Ca deposited on Ge(111) by r²SCAN with HSE06 band edges => electron barrier height 0.632 eV, hole barrier height 0.0207 eV